According to r²SCAN, Ru₂PtGa₃ intermetallic [Cmmm] has an unscreened intraband plasma energy of 5.01 eV, a smallest principal value of unscreened ħω_p of 4.37 eV, a lowest-energy plasmon of 20.25 eV, a solar energy absorption of an opaque layer of 47 %, a daylight transmittance of a 10 nm film of 26 % and an energy width ΔE of the hyperbolic window of 0.00 eV.
At the r²SCAN level, ZrRh3Ge2 [P63/mmc] shows an unscreened intraband plasma energy of 3.77 eV, a smallest principal value of unscreened ħω_p of 2.13 eV, a lowest-energy plasmon of 20.51 eV, a solar energy absorption of an opaque layer of 48 %, a daylight transmittance of a 10 nm film of 27 % and an energy width ΔE of the hyperbolic window of 0.00 eV.
At the r²SCAN level, the palladium silver telluride Pd₃AgTe [P2₁/m] shows an unscreened intraband plasma energy of 4.00 eV, a smallest principal value of unscreened ħω_p of 2.70 eV, a −ε1/ε2 at 633 nm of 0.17, a solar energy absorption of an opaque layer of 42 %, a daylight transmittance of a 10 nm film of 26 % and an energy width ΔE of the hyperbolic window of 0.00 eV.
At the r²SCAN level, La2Au5Al8Si2 [Cmmm] shows an unscreened intraband plasma energy of 4.60 eV, a smallest principal value of unscreened ħω_p of 2.91 eV, a lowest-energy plasmon of 14.59 eV, a −ε1/ε2 at 633 nm of 0.31, a solar energy absorption of an opaque layer of 39 % and a daylight transmittance of a 10 nm film of 41 %.
According to r²SCAN, SrMg₈Al₄ intermetallic [I4/mmm] has an unscreened intraband plasma energy of 5.05 eV, a smallest principal value of unscreened ħω_p of 4.31 eV, a lowest-energy plasmon of 11.84 eV, a −ε1/ε2 at 633 nm of 1.1, a solar energy absorption of an opaque layer of 21 % and a daylight transmittance of a 10 nm film of 17 %.
According to r²SCAN, Ti₂RhSn intermetallic [P4/mmm] has an unscreened intraband plasma energy of 3.76 eV, a smallest principal value of unscreened ħω_p of 2.44 eV, a lowest-energy plasmon of 16.49 eV, a −ε1/ε2 at 633 nm of 0.06, a solar energy absorption of an opaque layer of 41 % and a daylight transmittance of a 10 nm film of 27 %.
At the r²SCAN level, Hf2AlB6 [P6/mmm] shows an unscreened intraband plasma energy of 5.48 eV, a smallest principal value of unscreened ħω_p of 5.34 eV, a lowest-energy plasmon of 22.63 eV, a solar energy absorption of an opaque layer of 47 %, a daylight transmittance of a 10 nm film of 25 % and an energy width ΔE of the hyperbolic window of 0.00 eV.
According to r²SCAN, Au₂GeP₂ [C2/m] has an unscreened intraband plasma energy of 3.04 eV, a smallest principal value of unscreened ħω_p of 2.58 eV, a lowest-energy plasmon of 13.58 eV, a solar energy absorption of an opaque layer of 54 %, a daylight transmittance of a 10 nm film of 30 % and an energy width ΔE of the hyperbolic window of 0.00 eV.
At the r²SCAN level, LaRuZn₂ intermetallic [P2₁/m] shows an unscreened intraband plasma energy of 3.26 eV, a smallest principal value of unscreened ħω_p of 2.91 eV, a lowest-energy plasmon of 12.46 eV, a solar energy absorption of an opaque layer of 42 %, a daylight transmittance of a 10 nm film of 23 % and an energy width ΔE of the hyperbolic window of 0.00 eV.
According to r²SCAN, Chevrel phase CdMo₆Se₈ has an unscreened intraband plasma energy of 1.32 eV, a lowest-energy plasmon of 21.31 eV, a solar energy absorption of an opaque layer of 60 %, a daylight transmittance of a 10 nm film of 28 %, an energy width ΔE of the hyperbolic window of 0.00 eV and a mean interband ε″ (800–2500 nm) of 8.4.
According to r²SCAN, CaZnGaAl₂ intermetallic [I4mm] has an unscreened intraband plasma energy of 4.95 eV, a smallest principal value of unscreened ħω_p of 2.69 eV, a lowest-energy plasmon of 13.65 eV, a solar energy absorption of an opaque layer of 42 %, a daylight transmittance of a 10 nm film of 12 % and an energy width ΔE of the hyperbolic window of 0.22 eV.
According to r²SCAN, La₂Ir₂Si₂C [C2/m] has an unscreened intraband plasma energy of 3.00 eV, a smallest principal value of unscreened ħω_p of 2.14 eV, a lowest-energy plasmon of 15.17 eV, a solar energy absorption of an opaque layer of 52 %, a daylight transmittance of a 10 nm film of 28 % and an energy width ΔE of the hyperbolic window of 0.00 eV.
At the r²SCAN level, the yttrium nickel antimonide Y₂NiSb [Amm2] shows an unscreened intraband plasma energy of 2.80 eV, a smallest principal value of unscreened ħω_p of 2.03 eV, a lowest-energy plasmon of 14.17 eV, a solar energy absorption of an opaque layer of 53 %, a daylight transmittance of a 10 nm film of 30 % and an energy width ΔE of the hyperbolic window of 0.00 eV.
According to r²SCAN, PdAs3 [Im-3] has an unscreened intraband plasma energy of 3.16 eV, a lowest-energy plasmon of 18.31 eV, a solar energy absorption of an opaque layer of 46 %, a daylight transmittance of a 10 nm film of 20 % and a mean interband ε″ (800–2500 nm) of 26.
According to r²SCAN, LaGaAl₂ intermetallic [Amm2] has an unscreened intraband plasma energy of 3.53 eV, a smallest principal value of unscreened ħω_p of 2.60 eV, a lowest-energy plasmon of 13.38 eV, a −ε1/ε2 at 633 nm of 0.27, a solar energy absorption of an opaque layer of 38 % and a daylight transmittance of a 10 nm film of 18 %.
At the r²SCAN level, the scandium titanium beryllium silicide ScTiBe₂Si₂ [P3̄m1] shows an unscreened intraband plasma energy of 4.13 eV, a smallest principal value of unscreened ħω_p of 3.84 eV, a lowest-energy plasmon of 17.63 eV, a solar energy absorption of an opaque layer of 48 %, a daylight transmittance of a 10 nm film of 25 % and an energy width ΔE of the hyperbolic window of 0.00 eV.